According to HSE06, a defect pair of a substitutional Ge impurity at the Al site and a N vacancy in wurtzite aluminum nitride (charge -1, spin 1/2, about Cs symmetry, nucleus: N with 3 Al at 1.87 to 1.90 Å and 1 Ge at 2.01 Å, 4.37 Å from the atom with the most spin, mean of 2 alike) (remark: this charge is never the stable one) has a ¹⁴N principal hyperfine coupling constant (smallest in magnitude) of 9.68 MHz, a ¹⁴N principal hyperfine coupling constant (middle by magnitude) of 9.72 MHz, a largest-magnitude principal component of the nitrogen-14 hyperfine interaction of 13.1 MHz and a core-polarization correction to the ¹⁴N Fermi-contact hyperfine coupling of -0.91 MHz.
According to HSE06, interstitial Rh in beta-silicon nitride (charge 0, spin 1/2, about C1 symmetry, nucleus: N with 3 Si at 1.75 Å and 1 Rh at 2.38 Å, 2.38 Å from the atom with the most spin) has a ¹⁴N principal hyperfine coupling constant (smallest in magnitude) of 3.94 MHz, a ¹⁴N principal hyperfine coupling constant (middle by magnitude) of 4.05 MHz, a largest-magnitude principal component of the nitrogen-14 hyperfine interaction of 8.54 MHz and a core-polarization correction to the ¹⁴N Fermi-contact hyperfine coupling of -1.08 MHz.
According to HSE06, a defect pair of a B vacancy and interstitial H in c-boron nitride (charge -1, spin 1/2, about Cs symmetry, nucleus: N with 3 B at 1.52 to 1.53 Å, with the most spin) has a ¹⁴N principal hyperfine coupling constant (smallest in magnitude) of 11.6 MHz, a ¹⁴N principal hyperfine coupling constant (middle by magnitude) of 11.7 MHz, a largest-magnitude principal component of the nitrogen-14 hyperfine interaction of 115 MHz and a core-polarization correction to the ¹⁴N Fermi-contact hyperfine coupling of -34.3 MHz.